{"formula": "bare θ-TaN(0001), ending in Ta", "case": "surface Ta atom (bonded to 3 N, and to O of the adsorbate; level with the adsorbate-free surface's top heavy atom; one of 2 alike) beside reacted HCOOH (split into CH2O (on Ta) and O (on Ta)), adsorbed at a surface density of 1.12 × 10¹⁴ per cm²", "xc": "r2SCAN+rVV10", "remark": "the surface is metastable, as it has a lower form; other products may be lower", "smallest bonded Ta–N distance [angstrom]": 2.24, "largest bonded Ta–N distance [angstrom]": 2.25, "Ta(surface)-O(adsorbate) bond distance [angstrom]": 2.02}